Simulation summary

C (carbon) [#227], O_{C}-V_{C} pair, total spin moment of 0 μB in the +2 charge state and 1 μB in the +1 charge state | DD-r²SCAN (remark: may be a broken-symmetry spin state; such values missed their lab check) | relaxation energy (charge +2, from the geometry of charge +1): 0.12 eV | Huang Rhys factor (charge +2, from the geometry of charge +1): 1.4 | effective phonon energy (charge +2, along the +2/+1 configuration coordinate): 86 meV | relaxation energy (charge +1, from the geometry of charge +2): 0.13 eV | Huang Rhys factor (charge +1, from the geometry of charge +2): 1.4 | effective phonon energy (charge +1, along the +2/+1 configuration coordinate): 89 meV
Ti(0001) (clean surface), ordered monolayer of the amine C18H39N (R-NH2 → RNH2*, R = octadecyl), coverage 5.39 molecules nm⁻², 2 per surface cell | rev-vdW-DF2 (remark: not checked against measurements; r2SCAN+rVV10's magnetism here may be an artefact) | work function of the uncoated surface: 4.55 eV